First-principles data

Calculations on a Zn$_\text{In}$ center (site 2 of 5) in In$_5$AlAs$_6$ (P1) (1 out of 10) with vdW-DF yield a computed energy gap between occupied and unoccupied states of 0.000 eV.

With PBE, we obtain for a Hg$_\text{In}$ center in InFe$_3$O$_6$ (R3) (1 out of 4) a computed energy gap between occupied and unoccupied states of 0.000 eV.

With PBEsol, we obtain for a V$_\text{Sb}^{0}$ center (site 1 of 2) in Al$_6$PAs$_3$Sb$_2$ (Pmm2) (24 atoms per supercell) (remark: doubtful: the moment doesn't fit the electron count, so bands are partly filled on this k-mesh) a computed energy gap between occupied and unoccupied states of 0.000 eV.

Calculations on a V$_\text{Ge}^{0}$ center in GeSi$_2$ (P$\bar{3}$m1) (in-plane biaxial strain of +1%, (0001) orientation (pseudocubic {111}), 24-atom simulation cell) with rSCAN yield a computed energy gap between occupied and unoccupied states of 0.000 eV.

With HSE06, we obtain for a V$_\text{O}^{0}$ center (next to 2 Ti) in Ca$_2$Ti$_2$MnO$_8$ (C2/m) (26 atoms per supercell) a computed energy gap between occupied and unoccupied states of 1.382 eV, a cell spin magnetic moment of 4 μ_B and a highest spin moment of any atom of 2.531 μ_B.

Calculations on a Ge$_\text{Mg}^{0}$ center in MgGeO$_3$ (C2/m) (30 atoms per supercell) with B3LYP yield a computed energy gap between occupied and unoccupied states of 2.620 eV.

With HSE06, we obtain for an Al$_\text{i}^{0}$ center in Al$_3$AsSb$_2$ (P$\bar{4}$m2) (24 atoms per supercell) (remark: doubtful: the step to a band edge, which was taken from another method's bands, may not hold here) a computed energy gap between occupied and unoccupied states of 0.000 eV.

Calculations on a P$_\text{Te}$ center (next to 3 Sb) in hexagonal Ge$_2$Sb$_2$Te$_5$ (dopant: P, 20%) with rev-vdW-DF2 yield a computed energy gap between occupied and unoccupied states of 0.000 eV.

With PBEsol, we obtain for a Sb$_\text{Ge}$ center (site 3 of 5) in Ge$_7$Si (C2/m) (dopant: Sb, 7.14%) a computed energy gap between occupied and unoccupied states of 0.000 eV.

With r2SCAN, we obtain for TaBGe$_2$ (P3m1) a computed energy gap between occupied and unoccupied states of 0.000 eV.

With HSE06, we obtain for Tl$_2$Ga$_2$Se$_3$Te (P3m1) a computed energy gap between occupied and unoccupied states of 0.181 eV.

With PBEsol, we obtain for a Cl$_\text{Se}$ center in PbSnSSe (Pmm2) (1 out of 8) a computed energy gap between occupied and unoccupied states of 0.000 eV.

Calculations on Sr2InAl7 (C222) with PBEsol yield a computed energy gap between occupied and unoccupied states of 0.000 eV.

With HSE06, we obtain for a V$_\text{La}^{0}$ center (7-fold site) in La$_2$Ti$_2$SiO$_9$ (C2/m) (28 atoms per supercell) a computed energy gap between occupied and unoccupied states of 0.000 eV, a cell spin magnetic moment of 3 μ_B and a highest spin moment of any atom of 0.691 μ_B.

With PBE0, we obtain for a V$_\text{O}^{0}$ center (next to 6 Mg) in Mg$_3$Zn$_2$O$_5$ (R$\bar{3}$m) (40 atoms per supercell) a computed energy gap between occupied and unoccupied states of 1.989 eV.

Calculations on an As$_\text{Si}$ center (site 5 of 5) in Sn$_2$GeSi$_5$ (R3m) (1 out of 20) with PBE yield a computed energy gap between occupied and unoccupied states of 0.000 eV.